DFT results

Task: estimate the r2SCAN meta-GGA result for HfMn (space group Fd-3m).
Answer: states at Fermi level with spin-orbit coupling 0.71 per eV per atom and cohesive energy with spin-orbit coupling 4.76 eV/atom

Q: What does r²SCAN+rVV10 give for La₃SnO (space group Cmmm, #65)?
A: The states at Fermi level with spin-orbit coupling is 0.71 per eV per atom.

Q: What does r2SCAN meta-GGA give for LuAgSn (space group P6̄2m, #189)?
A: The states at Fermi level with spin-orbit coupling is 0.13 per eV per atom.

Q: What does r2SCAN meta-GGA give for Sc2HfRh3Ge3 (space group Amm2)?
A: The states at Fermi level with spin-orbit coupling is 0.47 per eV per atom.

Task: estimate the r2SCAN meta-GGA result for BaSn₄ (space group Cmcm, #63).
Answer: states at Fermi level with spin-orbit coupling 0.48 per eV per atom

Task: estimate the r2SCAN meta-GGA result for AcAgHg (space group P-6m2).
Answer: states at Fermi level with spin-orbit coupling 0.62 per eV per atom

Task: estimate the r2SCAN meta-GGA result for hafnium monoboride (HfB) (space group Cmcm, #63).
Answer: states at Fermi level with spin-orbit coupling 0.39 per eV per atom and cohesive energy with spin-orbit coupling 6.89 eV/atom

Task: estimate the r2SCAN meta-GGA result for Na₂PaTi₂S₆ (space group C2/m, #12).
Answer: states at Fermi level with spin-orbit coupling 0.21 per eV per atom